Computed values

formula & space group & system & method & theoretical energy band gap [eV] & observed \\
\hline
trigonal CdS4Se2Zn5 & P3m1, trigonal & - & HSE06 & 2.52 & - \\
tetragonal In6MgZr & P4/mmm, tetragonal & - & HSE06 & 0.00 & - \\
monoclinic Br3FHRb5 & Cm, monoclinic & on the lattice of Cs5HBr3F & PBEsol & 2.80 & - \\
La5YAu4Cd2 & I4mm & on the lattice of La5YAu4Zn2 & HSE06 & 0.00 & - \\
BiSbSTeSe & Cm & - & B1WC & 0.70 & - \\
trigonal ordered ZnSe0.5Te0.5 & P3m1, trigonal & at 0.5 GPa & HSE06 & 1.46 & ZnSe0.5Te0.5 (alloy, F-43m) at ambient pressure: band gap = 2.12 eV \\
ScAuGe & F-43m & -1.6% uniaxial strain along [111] & GW (G0W0@HSE06) & 0.36 & - \\
cubic BaCaO6SnTi & F-43m, cubic & - & MS2 & 3.49 & - \\
rhombohedral Pt3SSe2Te3 & R3, rhombohedral & - & HSE06+D3(BJ) & 0.00 & - \\
cubic CFe3Pd & Pm-3m, cubic & - & SCAN & 0.00 & - \\
cubic Al3BN4 & P-43m, cubic & - & DD-RSH-CAM & 5.57 & - \\
tetragonal B2Co2Ta & I4/mmm, tetragonal & -0.75% biaxial strain in the (110) plane & HSE03 & 0.00 & - \\